First-principles data

crystal	space group	functional	cell volume per atom [Å^3/atom]
GdTe	Fm-3m	r²SCAN	30.2